compound & space group & method & mean electron mass [electron masses] \\
\hline
La₄SSe₅ & #71 & mBEEF & 0.56 \\